{"formula": "clean AlAs(001)-c(4×4)β surface", "case": "reaction HCl(g) → Cl* + H* (dissociative adsorption) at the two atoms of one dimer (bare As and bare As), central dimer of the block, 1.28 nm² supercell", "xc": "r2SCAN+rVV10", "Cl–As interatomic distance for the new bond in the product structure [angstrom]": 2.54, "H–As interatomic distance for the new bond in the product structure [angstrom]": 1.51}